Simulation summary

Crystal	Symmetry	Functional	Aggregate shear-wave velocity VS [km/s]	Debye temperature from elastic constants [K]
Zr4V8W4C5N3	Fmm2	MACE-MPA-0 (machine-learned potential)	3.292	472.4
Al4P2BiAs	I-4	PET-MAD-S 1.6 (machine-learned potential)	3.103	357.6
orthorhombic La2Ni3PtSi2Ge2	I2_12_12_1	SevenNet-0 (machine-learned potential)	1.968	255.5
orthorhombic Zr6Bi2SbO6	Fmmm	MACE-MPA-0 (machine-learned potential)	2.350	309.0